Calculated properties

La$_3$Pt$_8$Ga$_3$(130) slab (space group Immm); r2SCAN+rVV10; workfunction 3.91 eV
Zr$_5$Sn$_3$(10$\bar{1}$2) slab (space group P6$_3$/mcm); DFT (r2SCAN); workfunction 4.03 eV
Nb$_6$RhPd(210) slab (space group Pm$\bar{3}$); DFT (r2SCAN); workfunction 4.07 eV
ZrBeB(11$\bar{2}$2) slab (space group P$\bar{6}$m2); DFT (r2SCAN); workfunction 3.95 eV